Calculated properties

compound & case & method & remark & result \\
\hline
clean Si$_{0.75}$Ge$_{0.25}$(001)-(2×1) strained to Si (−1.0%) & reaction PH3(g) → PH2* + H* (dissociative adsorption) at the two atoms of one dimer (bare Ge and bare Ge), 2.36 nm² slab cell & r²SCAN+rVV10 & one random arrangement of the alloy & ZPE(TS) − ZPE(separated reactants) -0.02 eV; ZPE(product) − ZPE(separated reactants) 0.04 eV \\
clean Si(001)-2×1, with one Sn atom just under the site & reaction PH3(g) → PH2* + H* (dissociative adsorption) at the two atoms of one dimer (bare Si and bare Si), 2.36 nm² cell & r²SCAN+rVV10 & - & ZPE(TS) − ZPE(separated reactants) 0.00 eV; ZPE(product) − ZPE(separated reactants) 0.06 eV \\
hydrogenated amorphous silicon carbonitride (SiCN:H) with 39% H (modelled as Si36N22C28H54) & reaction Si-CH3 + H2 → Si-H + CH4 of one molecule with one Si-CH3 bond, at one 1.88 Å bond picked as typical, with the attacked Si bonded to 4 C, and the leaving C to 3 H and 1 Si at angles of 107°, 113° and 115° to the bond & r²SCAN+rVV10 & the glass is a bond-switching model; other bonds change too & zero-point energy correction to the transition-state energy relative to the free gas and the empty glass 0.12 eV \\
amorphous SiOCN with 11% H (modelled as Si40O40N18C10H14) & reaction Si-C + H2 → Si-H + H-C of one molecule with one Si-C bond, at one 1.99 Å bond picked for a low transition state, with the attacked Si bonded to 2 O, 1 N and 1 C, and the leaving C to 4 Si at angles of 101°, 109° and 119° to the bond & r²SCAN+rVV10 & the glass is a bond-switching model; other bonds change too & zero-point energy correction to the transition-state energy relative to the free gas and the empty glass 0.19 eV \\
vitreous SrTiO$_{3}$ & reaction Ti-O + H2O → Ti-OH + H-O of one molecule with one Ti-O bond, attack at Ti 5-fold coordinated by O, leaving O linked to 2 Ti and 1 Sr at 103° and 121° to the reacting bond, one 1.96 Å bond chosen for low product energy & r²SCAN+rVV10 & a learned potential made the glass; other bonds change too; the attacked bond doesn't fully break & zero-point energy correction to the transition-state energy relative to the free gas and the empty glass -0.01 eV; zero-point contribution to the energy of reaction (referenced to the isolated molecule and pristine glass) 0.10 eV \\
otherwise uncovered (11$\bar{2}$0) surface of GaN & reaction H2(g) + CH3* → H* + CH4(g) (exchange with a surface group; the molecule's H atom bonds to the surface group's C atom, and the rest of the molecule stays on the surface) at a surface Ga atom, neighbouring N site occupied by H, cell area 1.14 nm² & r²SCAN+rVV10 & - & ZPE(TS) − ZPE(separated reactants) 0.06 eV; ΔZPE of reaction (separated reactants → separated products) 0.16 eV \\
OSG (SiCOH) with two methyl groups per three Si atoms (modeled as Si$_{27}$C$_{18}$O$_{45}$H$_{54}$) & reaction Si-O + HCl → Si-Cl + H-O of one molecule with one Si-O bond, site selected for a low-energy activated complex, Si–O distance 1.65 Å, first shell of 3 O and 1 C for the attacked Si and 2 Si for the leaving O, Si–O–Si = 127° & r²SCAN+rVV10 & the glass is a bond-switching model; rough, as the saddle's unstable mode wasn't resolved & zero-point energy correction to the transition-state energy relative to the free gas and the empty glass 0.11 eV \\
vitreous TiO$_{2}$ & reaction Ti-O + HF → Ti-F + H-O of one molecule with one Ti-O bond, one site chosen for a low-lying TS, d(Ti–O) = 1.78 Å, ∠Ti–O–Ti = 131°, 5 O on the attacked Ti, 2 Ti on the leaving O & r²SCAN+rVV10 & a learned potential made the glass; other bonds change too; the attacked bond doesn't fully break; the energy may include a settling of the glass & zero-point energy correction to the transition-state energy relative to the free gas and the empty glass -0.02 eV; zero-point contribution to the energy of reaction (referenced to the isolated molecule and pristine glass) 0.09 eV \\
silicon-rich hydrogenated amorphous silicon nitride (SiN:H) with 13% H (modelled as Si52N56H16) & reaction Si-N + H2 → Si-H + H-N of one molecule with one Si-N bond, at one 1.79 Å bond picked as typical, with the attacked Si bonded to 1 H, 2 N and 1 Si, and the leaving N to 3 Si at angles of 108° and 115° to the bond & r²SCAN+rVV10 & the glass is a bond-switching model; other bonds change too & zero-point energy correction to the transition-state energy relative to the free gas and the empty glass 0.15 eV \\
NH$_{2}$/NH-terminated β-Si$_{3}$N$_{4}$(0001) (6.0 NH$_{2}$/nm², 6.0 NH/nm²) & etch step (*N)ZrF3 + HF(g) → *NH + ZrF4(g) (HF breaking the last Zr-N back bond; once the site has reacted with 2 HF; Zr in place of the reacting Si atom; the site also has a dative bond to *NH2), periodic slab with a lateral area of 1.50 nm² & r²SCAN+rVV10 & - & ΔZPE (separated reactants → TS) 0.03 eV; ΔZPE of reaction (isolated reactants to isolated products) 0.05 eV \\
otherwise H-covered 4H-SiC(000-1) with bilayer steps & reaction SiH2(g) → SiH2* (addition to dangling bonds; the Si atom bridges the two sites) at two neighbouring atoms of a step's edge (bare Si and bare Si), 2.62 nm² cell & r²SCAN+rVV10 & a structure isn't fully relaxed; its electronic state is in doubt; the saddle may be that of another motion & ZPE(TS) − ZPE(separated reactants) 0.11 eV \\
fluorosilicate glass (SiOF) with 7% F (modelled as Si36F8O68) & reaction Si-F + NH3 → Si-NH2 + HF of one molecule with one Si-F bond, at one 1.58 Å bond picked for a low transition state, with the attacked Si bonded to F at 1.58, O at 1.60, O at 1.61 and O at 1.62 Å, and the leaving F to Si at 1.58 Å, the 1st of 2 such & r²SCAN+rVV10 & the glass is a bond-switching model; other bonds change too; the highest of 2 saddles; rough, as the saddle's unstable mode wasn't resolved & zero-point energy correction to the transition-state energy relative to the free gas and the empty glass 0.04 eV \\
hydrogenated amorphous silicon carbide (SiC:H) with 42% H (modelled as Si40C44H60) & reaction Si-Si + NH3 → Si-NH2 + H-Si of one molecule with one Si-Si bond, at one 2.33 Å bond picked as typical, with the attacked Si bonded to 1 H, 1 C and 2 Si, and the leaving Si to 3 C and 1 Si at angles of 99°, 103° and 114° to the bond & r²SCAN+rVV10 & the glass is a bond-switching model & zero-point energy correction to the transition-state energy relative to the free gas and the empty glass -0.06 eV \\
bare TiN(100) surface & reaction C6H18NSi2* + H2 → SiMe3(NHSiMe3) + H* at a full inhibitor layer of hexamethyldisilazane (bound by SiMe3(NHSiMe3) → Si2C6H18N* + ½ H2; 1.7 per nm²), lateral cell area: 1.78 nm² & r²SCAN+rVV10 & - & ΔZPE‡ relative to the separated reactants 0.09 eV \\
amorphous InGaZnO$_{4}$ with 6.9 OH/nm² & reaction O-TaCl4* + H2O → O-TaCl3(OH)* + HCl (co-reactant's ligand exchange; following O-H* + TaCl5 → O-TaCl4* + HCl; the grafted Ta is bonded to one O and one OH of the surface), 1.16 nm² slab cell & r²SCAN+rVV10 & one patch of a glass that a learned potential made & ZPE(TS) − ZPE(separated reactants) 0.09 eV; ΔZPE of reaction (separated reactants → separated products) -0.07 eV \\
amorphous Al$_{2}$O$_{3}$ with 7.2 OH/nm² & reaction O-H* + Ru(EtCp)2 → O-Ru(EtCp)* + EtCpH (Ru(EtCp)2 = bis(ethylcyclopentadienyl)ruthenium), lateral cell area: 1.11 nm² & r²SCAN+rVV10 & one patch of a glass that a learned potential made; the slab has a lower form & ΔZPE‡ relative to the separated reactants 0.01 eV \\